DFT results

Task: estimate the AM05 result for Ti₂NbMoN₂ in P4mm (remark: doubtful: it includes the strain energy of another functional's geometry).
Answer: energy of mixing from TiMoN and TiNbN in the P4/nmm structure 47.44 meV/atom

Q: What does r2SCAN give for TaPt8 in I4/mmm?
A: The density is 20.85 g/cm³, the mean distance to the nearest neighbour is 2.748 Å, the lattice constant a is 8.404 Å, the lattice constant c is 3.929 Å and the mean distance from the Ta site to its 12 nearest neighbours is 2.758 Å.

Q: What does r2SCAN give for FeNi₂HgN in P4/mmm?
A: The largest spin moment on one atom is 2.582 μB.

Q: What does WC give for RuPt in I4₁/amd?
A: The calculated band gap is 0.00 eV.

Task: estimate the HSE06+D3(BJ) result for TaNbF₈ in Cmmm.
Answer: volume 13.6 Å³/atom

Task: estimate the PBEsol result for RhNiAl₂ in Cm.
Answer: Poisson's ratio (Hill average) 0.291, longitudinal speed of sound in a polycrystal 6.512 km/s, transverse speed of sound in a polycrystal 3.536 km/s and elastic Debye temperature 502.1 K

Task: estimate the HSEsol result for CuGePTe in R3m.
Answer: calculated band gap 0.00 eV

Q: What does HSE06 give for Ba2Zn2SiGe in P-6m2 (remark: without LO-TO splitting)?
A: The highest zone-center phonon is 253 cm-1.

Task: estimate the HSE06 result for Nb₆CuAg₃ in Amm2.
Answer: volume 17.2 Å³/atom

Task: estimate the r2SCAN result for AlB₄As₅ in R3m (remark: without LO-TO splitting).
Answer: highest zone-center phonon 689 cm-1

Q: What does MACE-MPA-0 (machine-learned potential) give for YTaN₂O in Pmc2₁?
A: The volume is 12.9 Å³/atom.

Q: What does PBEsol give for MgCd₄O₅ in I4/m (-2% biaxial strain in the (100) plane) (remark: without LO-TO splitting)?
A: The highest zone-center phonon is 446 cm-1.

Task: estimate the BEEF-vdW result for Ba₂Ga₄Te₃Se₅ in Pm.
Answer: electron effective mass 0.36 m_e

Task: estimate the TASK result for AgMg₂GaSe₄ in I-42m.
Answer: electron effective mass 0.23 m_e

Task: estimate the r2SCAN result for CoCu₅ in Cmmm.
Answer: lattice constant a 3.618 Å, lattice constant b 10.62 Å, lattice constant c 3.591 Å, density 9.063 g/cm³ and mean distance to the nearest neighbour 2.522 Å

Q: What does AM05 give for Sc2InAlN4 in R3m?
A: The electron effective mass is 0.43 m_e.